DFT results

α-cristobalite SiO2(101) with 4.9 single silanols per nm², band of the Si-O stretch of OH bonded to Si (mixed with the bend of OH bonded to Si; motion of the slab's own bonds; 5 modes per cell) at the reacting site after the step Hf-O-H* + AlMe3 → Hf-O-AlMe2* + CH4 (earlier: HfCl4 binds at O-H and loses Cl as HCl, then H2O replaces the grafted group's Cl with OH, releasing HCl (three times)), 1.6 nm² cell by PBEsol (remark: not checked against measurements; the product may have lower forms; rough, from few k-points) -> integrated IR absorption intensity per cell, summed over both in-plane polarisations 460 km/mol